Computed values

Within PBEsol, LaOH (F-43m) is found to have a calculated largest gap near E_F of 3.449 eV and a calculated E_gap (HOMO-LUMO) of 3.449 eV.